DFT results

DFT (r2SCAN) predicts that Ti4ZnSiN2 in P-6m2, hexagonal has a Ti 3d electron count per atom (filled states) of 2.8, an occupied Ti 3d band center relative to the Fermi level of -2.69 eV, a Zn 3d electron count per atom (filled states) of 9.9, an occupied Zn 3d band center relative to the Fermi level of -6.96 eV, a Si 3p electron count per atom (filled states) of 2.9 and an occupied Si 3p band center relative to the Fermi level of -3.77 eV. r²SCAN+U predicts that CaSc2VO6 in P1, triclinic has an average QTAIM atomic volume of Ca of 11.5 Å^3, an average QTAIM atomic volume of Sc of 8.5 Å^3, an average QTAIM atomic volume of V of 7.1 Å^3 and an average QTAIM atomic volume of O of 13.6 Å^3. r²SCAN shifted to the HSE06 gap gives Gd6IrO12 in R-3, rhombohedral an ordinary refractive index at 589 nm of 2.54 and a RI at 589 nm (along c) of 2.77. DFT (r2SCAN) predicts that Pb2TiO4 in Pnma, orthorhombic has an electron effective mass m_e* along the a direction of 0.69 m₀, an effective mass of electrons along the crystallographic c axis of 0.85 m₀ and an electron effective mass m_e* along the b direction of 1.3 m₀. DFT (r2SCAN) gives La8PtGe5 in I-4 a NN La–Pt separation of 2.95 Å and a NN La–Ge separation of 3.05 Å. DFT (r2SCAN) predicts that Ca2Ag6Ga3 in P-62m, hexagonal has a Ca 3d projected DOS at the Fermi level (states/eV per Ca atom) of 0.42, an Ag 4d projected DOS at the Fermi level (states/eV per Ag atom) of 0.058, a Ga 4s projected DOS at the Fermi level (states/eV per Ga atom) of 0.059 and a Ga 4p projected DOS at the Fermi level (states/eV per Ga atom) of 0.69. r²SCAN+rVV10 shifted to the HSE06 gap gives C15H14O2S in P-1, triclinic a long-wavelength refractive index of 1.93, an optical permittivity ε_opt of 3.72, a n(589 nm) of 2.08, an optical anisotropy Δn in the long-wavelength limit of 0.706, a Δn at 589 nm of 0.982 and a threshold energy for direct absorption of 1 per micrometer of 2.76 eV. DFT (r2SCAN) predicts that Tc5Si3 in I4/mcm has a resistivity × MFP, worst axis of 18.4 ×10⁻¹⁶ Ω m². hybrid DFT (HSE06) gives Rb3K4O4 in Amm2 a maximum absolute site-projected moment within O spheres of 0.57 Bohr magnetons. DFT (r2SCAN) predicts that YbNiAl in P-62m, hexagonal has a formation energy from the elements of -0.5 eV/atom. r²SCAN+rVV10 predicts that CsMgPuTe3 in Cmcm, orthorhombic has a NN Mg–Te separation of 2.76 Å, a NN Pu–Te separation of 3.16 Å and a NN Cs–Te separation of 3.81 Å. DFT (r2SCAN) gives Pd4CuGa in Cmmm, orthorhombic an EFG V_zz (Cu) of -1.88 ×10²¹ V/m², a copper electric field gradient (EFG) asymmetry parameter of 0.20, a Cu quadrupolar coupling constant C_Q (absolute value) of 9.98 MHz, a highest Cu NQR frequency of 5.02 MHz, an EFG V_zz (Ga) of -1.24 ×10²¹ V/m² and a gallium electric field gradient (EFG) asymmetry parameter of 0.07.